Relaxed structures from a DFT study of these cases:
- N on O's site with added H near the interface of amorphous Al2O3 on amorphous InGaZn4O7
- N on O's site near the interface of amorphous Al2O3 on amorphous InGaZn4O7

They can include metastable forms and reference structures, such as a clean host or a free molecule. Learned potentials proposed many of the starting structures, and made any amorphous part.

A periodic cell (Al52Ga11HIn11NO154Zn44, charge +3, net moment 1 μB), relaxed in r2SCAN:
274
Lattice="11 0 0 0 11 0 0 0 25.5228" pbc="T T T"
O 2.171 0.322 0.015
Al 3.613 1.355 0.046
Zn 3.555 4.377 0.07
Zn 0.549 1.335 0.207
O 5.501 3.878 0.184
O 8.564 7.763 0.192
Zn 2.272 6.931 0.346
Al 10.671 4.583 0.368
Zn 5.09 8.639 0.393
Ga 6.637 0.503 0.519
Zn 10.519 7.903 0.468
O 7 9.734 0.593
In 7.558 5.825 0.67
O 3.205 8.826 0.796
Zn 8.61 2.319 1.413
O 2.987 5.591 1.463
O 6.01 7.202 1.451
O 3.947 1.879 1.708
O 10.414 1.565 1.837
O 6.867 1.369 2.129
O 7.751 3.99 2.073
O 0.859 7.601 2.117
In 7.741 8.456 2.13
O 10.839 4.473 2.165
In 5.7 3.195 2.272
Zn 4.465 6.506 2.387
Zn 1.345 5.704 2.587
O 8.696 6.613 2.6
Zn 2.366 8.866 2.617
Zn 10.684 10.89 2.746
Ga 3.047 0.949 3.032
O 9.538 9.354 2.978
O 1.665 10.667 3.02
Zn 0.322 2.772 3.178
O 4.878 4.869 3.346
Zn 10.473 7.661 3.53
In 8.939 4.815 3.642
O 3.794 7.89 3.642
O 6.953 9.58 3.685
Zn 6.318 0.6 3.835
O 2.147 2.4 3.834
O 4.391 10.966 3.824
O 5.457 2.475 4.404
Zn 5.244 8.964 4.421
O 1.946 5.463 4.464
In 3.419 3.842 4.647
Ga 8.67 10.009 4.616
O 10.188 3.362 4.734
O 10.303 0.167 4.779
Zn 5.731 5.772 4.85
O 0.962 8.396 4.871
Zn 1.102 10.357 5.025
O 9.949 6.328 5.067
Zn 2.627 7.285 5.104
O 7.556 5.019 5.285
O 7.679 0.431 5.367
O 6.359 7.394 5.612
Zn 4.3 0.561 5.678
In 0.371 4.833 5.756
Zn 9.423 1.569 5.878
Ga 8.15 6.872 5.91
O 8.931 8.666 5.862
In 6.442 3.252 6.144
O 4.638 4.648 6.099
O 2.439 0.2 6.176
O 5.015 9.753 6.208
O 1.816 3.547 6.65
In 10.794 7.999 6.595
Zn 1.474 1.631 6.91
O 3.307 7.683 6.883
Zn 6.637 10.756 6.878
O 5.413 1.434 7.063
O 8.186 2.459 7.128
Zn 5.354 8.148 7.243
O 0.582 6.181 7.433
Zn 2.844 9.582 7.373
O 10.694 1.429 7.568
O 0.869 9.345 7.691
O 8.696 6.865 7.752
Zn 4.634 5.072 7.979
O 6.228 4.02 8.219
Zn 2.32 6.797 8.271
O 6.682 9.523 8.396
Zn 9.713 2.851 8.474
Ga 1.959 3.769 8.503
O 5.571 6.723 8.527
Zn 4.215 1.154 8.558
Zn 0.08 10.819 8.616
Zn 6.951 2.277 8.694
Zn 7.289 5.629 8.73
O 2.545 2.058 8.904
Zn 10.254 5.765 8.909
O 3.855 10.255 8.958
O 3.084 5.054 9.14
O 8.789 4.489 9.214
In 8.302 8.451 9.162
O 0.349 3.96 9.345
O 9.468 10.117 9.614
O 5.695 1.378 9.917
O 2.42 7.572 9.986
Zn 5.639 10.187 10.034
O 8.541 2.052 10.071
O 10.423 7.122 10.301
O 1.108 10.913 10.308
Zn 5.492 7.193 10.375
O 7.515 7.014 10.454
Ga 8.477 0.33 10.688
In 2.79 9.541 10.67
Ga 8.377 3.769 10.896
In 2.175 1.62 10.97
Ga 1.054 7.186 11.132
Zn 3.386 5.069 11.213
O 4.76 8.769 11.245
Zn 0.327 4.268 11.281
Zn 10.695 9.837 11.314
O 7.13 10.289 11.279
Ga 5.421 2.449 11.371
O 6.627 3.871 11.437
O 3.711 3.139 11.563
O 3.526 0.234 11.797
O 9.556 4.861 11.787
Zn 8.986 6.893 11.802
N 4.92 6.059 11.897
O 0.68 2.543 12.107
O 1.57 5.618 12.069
O 1.231 8.777 12.063
O 9.595 0.279 12.157
O 9.42 8.647 12.623
Zn 6.435 5.3 12.834
Ga 10.184 1.767 12.971
Zn 4.903 7.936 12.975
Zn 7.826 9.669 13.001
O 5.691 1.591 13.109
O 8.636 2.787 13.214
Al 4.17 0.488 13.392
O 8.04 6.119 13.635
Zn 9.337 4.681 13.749
Zn 0.058 8.733 13.681
Zn 4.301 3.251 13.96
Al 1.419 5.559 13.979
O 3.284 7.417 14.07
O 6.456 8.322 14.125
Ga 7.11 2.37 14.17
Zn 1.593 2.597 14.161
O 2.801 4.438 14.241
O 0.252 6.913 14.196
O 3.238 1.62 14.263
O 0.114 4.217 14.3
O 4.282 9.935 14.327
O 0.094 1.331 14.45
O 6.179 4.038 14.358
O 7.226 10.698 14.592
H 3.69 6.78 14.736
O 1.315 9.762 14.875
Al 7.651 7.253 14.964
Al 2.882 8.937 15.001
Al 5.846 9.763 15.268
Al 0.328 0.076 15.589
O 7.809 1.903 15.846
O 9.125 7.824 15.823
Al 10.883 6.844 15.936
O 9.698 10.412 15.938
Al 8.129 0.195 16.004
O 1.387 5.679 16.007
O 4.292 5.783 15.987
Al 0.233 4.22 16.114
Al 3.042 4.403 16.144
Al 5.874 4.762 16.067
O 1.717 3.145 16.218
O 4.612 3.279 16.185
O 6.869 6.335 16.244
O 9.873 5.448 16.449
O 5.322 0.152 16.55
O 3.125 8.325 16.62
O 6.42 8.906 16.717
O 7.307 4.097 17.046
Al 9.722 8.999 17.003
O 0.636 0.721 17.15
Al 4.772 1.764 17.096
O 10.28 3.13 17.15
O 0.303 8.202 17.063
Al 8.434 5.368 17.505
Al 3.574 6.499 17.525
Al 1.622 2.047 17.585
Al 7.716 2.446 17.588
O 7.701 0.06 17.743
O 3.248 1.462 17.921
O 3.087 4.762 17.929
Al 6.445 7.49 17.851
Al 1.86 8.6 17.884
Al 6.066 10.259 18.015
O 6.054 2.284 18.269
O 5.082 6.524 18.461
O 7.793 6.62 18.59
O 2.437 7.185 18.679
O 9.446 9.452 18.677
O 8.926 1.938 18.84
O 2.123 10.078 18.764
O 1.165 2.99 18.979
O 9.168 4.576 19.022
Al 10.28 3.158 19.086
O 5.965 8.817 19.091
Al 8.974 0.184 19.238
Al 3.304 0.302 19.264
O 5.058 0.105 19.354
Al 2.529 4.238 19.523
Al 5.676 3.112 19.77
O 3.902 3.112 20.115
O 6.463 4.677 20.057
O 1.123 5.319 20.087
Al 5.216 5.928 20.135
O 0.71 8.43 20.106
Al 9.973 8.49 20.059
Al 8.216 5.604 20.155
O 10.642 0.297 20.261
Al 2.003 6.978 20.38
Al 1.124 10.165 20.428
O 9.38 6.955 20.475
O 7.758 10.919 20.535
O 3.574 5.583 20.648
Al 5.028 8.65 20.602
O 2.425 0.387 20.791
Al 6.088 0.366 20.912
O 10.511 3.062 20.923
O 3.29 8.351 20.99
O 5.86 2.086 21.178
O 5.855 7.171 21.215
Al 0.563 4.382 21.447
O 9.459 9.186 21.609
Al 10.726 1.467 21.683
O 5.298 9.983 21.684
Al 4.199 2.644 21.881
O 8.363 5.538 22.023
O 2.183 3.774 22.063
O 1.821 6.648 22.164
Al 9.017 7.297 22.195
Al 8.402 10.516 22.216
O 0.905 10.076 22.358
O 9.222 1.16 22.529
Al 3.279 5.348 22.545
Al 2.323 0.311 22.592
O 3.93 1.142 22.778
O 4.698 4.097 22.827
Al 2.961 8.084 22.776
O 1.054 1.63 22.932
O 6.825 0.339 22.978
O 10.776 4.815 22.985
O 7.631 7.917 23.04
Al 5.967 7.225 23.118
O 4.199 6.844 23.178
O 10.425 7.51 23.278
O 7.534 3.387 23.412
Al 8.935 4.586 23.36
Al 10.604 9.319 23.412
Al 5.054 10.564 23.408
O 3.232 9.85 23.504
Al 7.883 1.672 23.563
Al 0.795 6.367 23.681
Al 1.627 3.276 23.795
O 8.954 9.962 23.884
Al 6.022 4.216 24.018
O 2.268 5.104 24.116
O 5.748 8.877 24.109
O 6.517 5.878 24.235
O 1.916 7.875 24.247
Al 7.704 8.895 24.566
O 3.013 2.739 24.757
Al 2.11 9.571 25.045
O 5.042 0.419 25.092
O 0.386 3.164 25.128
O 9.063 4.735 25.144
O 0.284 9.551 25.119
O 8.008 1.474 25.286
O 0.332 6.151 25.451

A periodic cell (Al52Ga11HIn11NO154Zn44, charge +4), relaxed in r2SCAN:
274
Lattice="11 0 0 0 11 0 0 0 25.5228" pbc="T T T"
O 2.172 0.311 0.061
Al 3.61 1.347 0.061
Zn 3.571 4.331 0.104
Zn 0.551 1.342 0.194
O 5.506 3.863 0.191
Zn 2.384 6.829 0.178
O 8.578 7.784 0.213
Al 10.666 4.601 0.364
Zn 5.095 8.652 0.393
Ga 6.645 0.512 0.5
Zn 10.55 7.914 0.479
O 6.993 9.738 0.6
In 7.566 5.853 0.673
O 3.199 8.78 0.77
Zn 8.624 2.319 1.409
O 2.999 5.602 1.461
O 6.014 7.224 1.48
O 3.953 1.882 1.721
O 10.429 1.567 1.844
O 6.886 1.359 2.12
O 7.766 4.001 2.064
O 0.814 7.625 2.148
In 7.748 8.484 2.137
O 10.835 4.491 2.167
In 5.726 3.189 2.266
Zn 4.471 6.504 2.399
Zn 1.337 5.752 2.554
O 8.675 6.638 2.642
Zn 2.356 8.84 2.575
Zn 10.708 10.893 2.746
Ga 3.051 0.947 3.038
O 9.537 9.379 3.004
O 1.682 10.65 3.043
Zn 0.327 2.786 3.171
O 4.858 4.844 3.353
In 8.946 4.814 3.635
Zn 10.451 7.66 3.557
O 3.793 7.897 3.643
O 6.96 9.635 3.708
Zn 6.336 0.608 3.837
O 2.148 2.394 3.849
O 4.404 10.986 3.85
O 5.582 2.451 4.369
Zn 5.262 8.94 4.418
O 1.928 5.48 4.456
Ga 8.7 10.011 4.638
O 10.19 3.349 4.744
In 3.373 3.868 4.657
O 10.324 0.174 4.802
Zn 5.742 5.737 4.845
O 0.946 8.39 4.908
Zn 1.121 10.34 5.036
O 9.944 6.319 5.079
Zn 2.617 7.301 5.102
O 7.561 4.999 5.286
O 7.722 0.453 5.396
O 6.363 7.375 5.582
Zn 4.298 0.516 5.709
In 0.369 4.825 5.761
Zn 9.455 1.56 5.902
Ga 8.155 6.854 5.904
O 8.925 8.666 5.88
In 6.472 3.221 6.137
O 4.659 4.59 6.094
O 2.447 0.162 6.215
O 5.076 9.735 6.202
O 1.832 3.541 6.647
In 10.783 7.976 6.628
Zn 1.512 1.622 6.938
O 3.327 7.689 6.882
Zn 6.665 10.746 6.897
O 5.427 1.412 7.051
O 8.221 2.439 7.148
Zn 5.377 8.133 7.244
O 0.6 6.16 7.439
Zn 2.818 9.551 7.42
O 10.712 1.424 7.568
O 8.723 6.836 7.74
O 0.857 9.329 7.724
Zn 4.669 5.045 7.971
O 6.277 4.005 8.196
Zn 2.343 6.771 8.262
O 6.707 9.497 8.4
Zn 9.766 2.833 8.532
Ga 1.997 3.762 8.507
O 5.615 6.692 8.498
Zn 4.25 1.142 8.573
Zn 0.084 10.815 8.636
Zn 7.004 2.29 8.732
Zn 7.339 5.596 8.754
O 2.571 2.038 8.894
Zn 10.277 5.727 8.92
O 3.896 10.223 8.972
O 3.122 5.055 9.125
In 8.353 8.428 9.159
O 8.82 4.445 9.261
O 0.389 3.944 9.356
O 9.472 10.12 9.623
O 5.729 1.375 9.908
O 2.418 7.569 9.969
Zn 5.643 10.136 10.035
O 8.565 2.023 10.089
O 10.419 7.136 10.257
O 1.135 10.916 10.313
O 7.547 6.985 10.419
Zn 5.53 7.103 10.365
Ga 8.47 0.305 10.716
In 2.792 9.517 10.681
In 2.21 1.619 10.986
Ga 8.428 3.718 10.986
Ga 1.044 7.178 11.109
Zn 3.411 5.119 11.248
O 4.788 8.674 11.245
Zn 0.366 4.26 11.307
Zn 10.705 9.854 11.329
O 7.111 10.252 11.274
Ga 5.438 2.454 11.362
O 6.65 3.861 11.408
O 3.732 3.172 11.517
O 3.602 0.209 11.741
O 9.601 4.887 11.793
Zn 8.998 6.88 11.787
N 4.92 6.127 11.922
O 1.216 8.764 12.046
O 0.689 2.522 12.095
O 1.572 5.635 12.067
O 9.595 0.273 12.174
O 9.392 8.643 12.587
Zn 6.463 5.341 12.762
Ga 10.197 1.766 12.979
Zn 4.81 7.785 13.009
Zn 7.761 9.594 13.009
O 5.717 1.59 13.085
O 8.648 2.815 13.13
Al 4.202 0.471 13.361
O 8.043 6.127 13.621
Zn 0.017 8.689 13.664
Zn 9.402 4.756 13.773
Zn 4.304 3.259 13.958
Al 1.44 5.59 14.006
O 3.231 1.629 14.143
Ga 7.124 2.425 14.126
O 3.148 7.381 14.123
O 6.404 8.289 14.119
Zn 1.589 2.608 14.191
O 2.829 4.473 14.223
O 0.175 6.868 14.182
O 6.176 4.075 14.312
O 0.138 4.196 14.321
O 4.246 9.916 14.3
O 0.083 1.34 14.473
O 7.188 10.66 14.58
H 3.597 6.773 14.79
O 1.271 9.726 14.804
Al 7.627 7.245 14.963
Al 2.84 8.943 15.001
Al 5.801 9.745 15.259
Al 0.335 0.039 15.564
O 7.831 1.916 15.783
O 9.097 7.838 15.813
Al 10.839 6.83 15.937
O 9.681 10.432 15.932
Al 8.107 0.198 15.959
Al 5.876 4.765 16.049
O 1.377 5.696 16.012
O 4.287 5.798 16.006
O 4.621 3.284 16.144
Al 3.063 4.404 16.145
O 1.792 3.144 16.166
Al 0.24 4.207 16.159
O 6.857 6.327 16.241
O 9.85 5.415 16.42
O 5.257 0.164 16.53
O 3.114 8.368 16.625
O 6.383 8.915 16.715
O 7.3 4.071 17.032
Al 9.706 9.013 16.987
O 0.8 0.533 17.122
Al 4.678 1.774 17.089
O 0.279 8.204 17.051
O 10.69 3.033 17.349
Al 8.427 5.347 17.502
Al 3.553 6.51 17.537
Al 1.415 2.099 17.561
Al 7.634 2.388 17.556
O 7.645 0.126 17.704
O 3.151 1.53 17.909
O 3.086 4.764 17.942
Al 6.433 7.505 17.855
Al 1.837 8.625 17.869
Al 6.014 10.281 17.989
O 5.985 2.294 18.253
O 5.056 6.566 18.482
O 7.776 6.617 18.573
O 2.397 7.198 18.668
O 9.403 9.482 18.656
O 8.893 1.968 18.789
O 2.126 10.064 18.809
O 9.156 4.593 19.031
O 1.259 2.948 19.14
Al 10.253 3.176 19.1
O 5.97 8.851 19.094
Al 8.947 0.214 19.218
Al 3.242 0.376 19.238
O 5.002 0.126 19.331
Al 2.559 4.233 19.552
Al 5.68 3.127 19.766
Al 9.933 8.521 20.045
O 6.453 4.696 20.058
O 1.117 5.323 20.087
Al 8.202 5.62 20.146
Al 5.206 5.945 20.143
O 0.671 8.444 20.114
O 10.619 0.319 20.241
O 3.924 3.123 20.153
Al 1.964 6.999 20.368
Al 1.106 10.178 20.426
O 9.346 6.984 20.465
O 7.737 10.951 20.519
Al 5.01 8.669 20.588
O 3.567 5.588 20.657
O 2.39 0.426 20.79
Al 6.054 0.371 20.854
O 10.469 3.074 20.939
O 3.271 8.361 20.98
O 5.888 2.089 21.172
O 5.834 7.193 21.225
Al 0.55 4.381 21.442
O 9.422 9.208 21.601
Al 10.717 1.472 21.681
O 5.29 10.002 21.674
Al 4.247 2.644 21.892
O 8.351 5.556 22.02
O 2.159 3.806 22.093
O 1.803 6.656 22.158
Al 8.994 7.318 22.184
Al 8.374 10.539 22.211
O 0.883 10.1 22.352
O 9.211 1.168 22.527
Al 3.27 5.358 22.546
Al 2.317 0.33 22.583
O 3.932 1.151 22.78
O 4.695 4.105 22.845
Al 2.945 8.106 22.756
O 1.043 1.643 22.945
O 6.819 0.345 23.006
O 10.768 4.838 22.984
Al 5.95 7.245 23.124
O 7.621 7.915 23.061
O 4.178 6.865 23.186
O 10.402 7.533 23.269
O 7.531 3.406 23.42
Al 8.93 4.604 23.352
Al 10.587 9.341 23.408
Al 5.055 10.584 23.4
O 3.216 9.867 23.499
Al 7.878 1.688 23.56
Al 0.753 6.385 23.656
Al 1.621 3.281 23.801
O 8.942 9.975 23.883
Al 6.023 4.231 24.029
O 2.288 5.133 24.145
O 5.738 8.894 24.108
O 1.887 7.896 24.219
O 6.487 5.9 24.262
Al 7.705 8.904 24.571
O 2.994 2.727 24.774
Al 2.102 9.573 25.042
O 5.038 0.42 25.1
O 0.379 3.178 25.133
O 9.062 4.768 25.138
O 0.277 9.569 25.116
O 8.02 1.488 25.283
O 0.347 6.165 25.449

A periodic cell (Al52Ga11HIn11NO154Zn44, charge +4), relaxed in r2SCAN:
274
Lattice="11 0 0 0 11 0 0 0 25.5228" pbc="T T T"
O 2.196 0.299 0.092
Al 3.634 1.336 0.074
Zn 3.606 4.329 0.1
Zn 2.433 6.811 0.148
Zn 0.577 1.339 0.196
O 5.546 3.886 0.177
O 8.587 7.765 0.207
Al 10.692 4.596 0.364
Zn 5.115 8.652 0.392
Ga 6.67 0.508 0.497
Zn 10.566 7.902 0.455
O 7.01 9.733 0.604
In 7.57 5.843 0.655
O 3.22 8.769 0.769
Zn 8.641 2.323 1.395
O 3.02 5.602 1.458
O 6.035 7.218 1.482
O 3.982 1.883 1.729
O 10.445 1.572 1.844
O 6.91 1.365 2.11
O 7.784 4.014 2.054
O 0.818 7.642 2.142
In 7.767 8.486 2.14
O 10.851 4.499 2.167
In 5.748 3.197 2.26
Zn 4.482 6.515 2.4
Zn 1.349 5.772 2.538
Zn 2.36 8.854 2.566
O 8.707 6.658 2.654
Zn 10.728 10.909 2.766
Ga 3.063 0.961 3.048
O 9.547 9.4 3.014
O 1.698 10.66 3.066
Zn 0.333 2.798 3.171
O 4.865 4.849 3.35
In 8.954 4.827 3.633
Zn 10.458 7.671 3.55
O 3.807 7.915 3.639
O 6.973 9.659 3.704
Zn 6.356 0.627 3.837
O 2.159 2.414 3.842
O 4.421 0.014 3.869
O 5.641 2.465 4.353
Zn 5.278 8.956 4.415
O 1.93 5.511 4.451
Ga 8.709 10.03 4.645
O 10.193 3.367 4.74
In 3.362 3.899 4.653
O 10.333 0.196 4.819
Zn 5.745 5.751 4.838
O 0.944 8.403 4.904
O 9.947 6.34 5.092
Zn 2.622 7.337 5.096
Zn 1.124 10.352 5.075
O 7.564 5.024 5.278
O 7.742 0.483 5.4
O 6.357 7.392 5.579
Zn 4.302 0.527 5.729
In 0.369 4.846 5.757
Zn 9.461 1.582 5.924
Ga 8.15 6.867 5.911
O 8.913 8.686 5.892
In 6.485 3.241 6.134
O 4.664 4.598 6.083
O 2.454 0.194 6.234
O 5.119 9.766 6.193
O 1.826 3.571 6.646
In 10.776 7.98 6.622
O 3.334 7.754 6.875
Zn 6.682 10.795 6.908
Zn 1.515 1.646 6.977
O 5.428 1.447 7.057
O 8.222 2.47 7.156
Zn 5.383 8.178 7.246
O 0.605 6.177 7.443
Zn 2.786 9.591 7.473
O 10.702 1.475 7.584
O 8.724 6.85 7.743
O 0.816 9.397 7.668
Zn 4.681 5.075 7.953
O 6.293 4.046 8.184
Zn 2.355 6.8 8.235
O 6.705 9.536 8.403
Ga 1.981 3.813 8.505
O 5.618 6.724 8.479
Zn 4.238 1.197 8.581
Zn 9.747 2.868 8.581
Zn 0.041 10.843 8.645
Zn 6.994 2.336 8.762
Zn 7.339 5.62 8.808
O 2.549 2.082 8.879
Zn 10.262 5.727 8.92
O 3.898 10.28 8.987
O 3.126 5.103 9.098
In 8.382 8.487 9.129
O 8.803 4.472 9.344
O 0.395 3.99 9.399
O 9.475 10.162 9.668
O 5.694 1.419 9.928
O 2.409 7.68 9.902
Zn 5.669 10.205 10.046
O 8.532 2.048 10.057
O 10.414 7.157 10.227
Zn 5.525 7.169 10.347
O 1.137 10.957 10.287
O 7.535 7.059 10.38
In 2.799 9.585 10.713
Ga 8.514 0.375 10.798
In 2.142 1.684 10.978
Ga 1.05 7.247 11.037
Ga 8.4 3.683 11.108
Zn 3.444 5.134 11.198
O 4.788 8.744 11.239
O 7.126 10.325 11.299
Ga 5.384 2.498 11.384
O 6.568 3.948 11.355
Zn 0.386 4.368 11.363
Zn 10.746 9.975 11.421
O 3.675 3.201 11.477
Zn 8.969 6.935 11.717
O 3.494 0.275 11.814
O 9.591 4.938 11.826
N 4.945 6.147 11.889
O 1.661 5.753 12.039
O 1.179 8.789 12.045
O 9.704 0.404 12.186
O 0.709 2.639 12.15
O 9.386 8.664 12.596
O 8.43 2.642 12.837
Zn 6.482 5.356 12.776
Zn 4.78 7.834 12.98
Zn 7.734 9.596 13.007
O 5.615 1.634 13.103
Ga 10.16 1.969 13.124
Al 4.124 0.511 13.423
O 8.011 6.239 13.601
Zn 10.975 8.578 13.686
Zn 9.646 5.236 13.785
Al 1.915 6.03 13.967
O 3.093 7.42 13.961
Ga 7.103 2.407 14.084
Zn 1.564 2.631 14.133
Zn 4.305 3.255 14.086
O 6.358 8.333 14.093
O 2.707 4.412 14.22
O 0.163 6.663 14.171
O 3.211 1.648 14.314
O 6.176 4.081 14.314
O 4.226 9.937 14.324
O 0.21 1.179 14.365
O 10.493 3.667 14.374
O 7.194 10.673 14.559
O 1.244 9.571 14.823
Al 7.573 7.304 14.981
Al 2.86 8.877 14.963
H 4.169 6.375 15.195
Al 5.803 9.783 15.261
Al 0.351 10.944 15.53
O 7.805 1.907 15.724
O 9.087 7.743 15.838
Al 8.131 0.194 15.944
O 4.273 5.755 15.94
O 1.732 5.974 15.919
O 9.688 10.368 15.907
Al 0.093 6.719 16.015
Al 10.715 3.718 16.102
Al 2.811 4.436 16.128
Al 5.965 4.715 16.06
O 1.453 3.202 16.236
O 4.598 3.332 16.182
O 6.678 6.387 16.161
O 5.325 0.169 16.538
O 10.1 5.364 16.568
O 3.173 8.341 16.61
O 6.471 8.93 16.683
O 0.869 0.499 17.043
O 7.442 4.152 16.974
Al 9.702 8.944 16.978
Al 4.825 1.805 17.096
O 0.313 8.182 17.059
O 9.837 2.816 17.266
Al 1.589 1.959 17.535
Al 7.949 2.478 17.541
Al 3.474 6.522 17.493
Al 8.617 5.312 17.598
O 7.745 0.112 17.703
Al 6.421 7.458 17.78
O 3.272 1.532 17.912
O 3.04 4.765 17.879
Al 1.877 8.65 17.855
Al 6.101 10.277 17.985
O 6.15 2.361 18.185
O 5.031 6.502 18.397
O 7.795 6.586 18.506
O 2.385 7.205 18.661
O 9.442 9.45 18.657
O 2.214 10.058 18.815
O 1.096 2.943 18.907
O 5.923 8.809 19.034
Al 10.2 3.062 19.143
O 9.21 4.584 19.139
O 8.759 1.932 19.152
O 5.104 0.154 19.323
Al 8.944 0.168 19.264
Al 3.341 0.355 19.252
Al 2.501 4.188 19.46
Al 5.747 3.111 19.719
O 3.936 3.13 20.082
O 6.468 4.708 20.051
O 1.141 5.281 20.08
Al 5.197 5.939 20.088
O 0.708 8.425 20.122
Al 9.976 8.533 20.063
Al 8.18 5.627 20.171
O 10.673 0.264 20.254
Al 1.997 6.961 20.363
Al 1.178 10.153 20.422
O 9.281 7.033 20.456
O 3.57 5.599 20.635
Al 5.022 8.664 20.568
O 7.742 10.795 20.553
O 2.447 0.434 20.783
Al 6.104 0.365 20.89
O 10.566 3.02 20.965
O 3.284 8.36 20.971
O 5.898 2.092 21.147
O 5.846 7.18 21.186
Al 0.59 4.357 21.448
Al 10.753 1.419 21.692
O 9.525 9.206 21.657
O 5.282 9.996 21.665
Al 4.249 2.656 21.848
O 8.388 5.556 22.037
O 2.208 3.775 22.095
O 1.822 6.639 22.156
Al 9.017 7.309 22.193
Al 8.396 10.489 22.234
O 0.958 10.07 22.35
O 9.232 1.128 22.52
Al 3.299 5.356 22.522
Al 2.362 0.327 22.578
Al 2.953 8.113 22.739
O 3.965 1.165 22.772
O 4.723 4.109 22.816
O 6.83 0.342 22.985
O 1.075 1.609 22.97
O 10.806 4.817 22.987
O 7.632 7.949 23.021
Al 5.968 7.251 23.094
O 4.196 6.876 23.166
O 10.42 7.502 23.285
O 7.563 3.397 23.407
Al 8.97 4.587 23.352
Al 10.613 9.323 23.372
Al 5.071 10.582 23.396
Al 7.903 1.676 23.543
O 3.251 9.871 23.512
Al 0.78 6.365 23.653
Al 1.655 3.258 23.803
O 8.963 9.959 23.909
Al 6.051 4.233 23.999
O 2.327 5.128 24.139
O 5.763 8.889 24.109
O 6.512 5.907 24.23
O 1.911 7.895 24.213
Al 7.715 8.891 24.574
O 3.025 2.718 24.787
Al 2.13 9.571 25.041
O 5.06 0.415 25.101
O 0.41 3.174 25.136
O 9.088 4.76 25.137
O 0.304 9.551 25.089
O 8.04 1.48 25.269
O 0.384 6.153 25.449
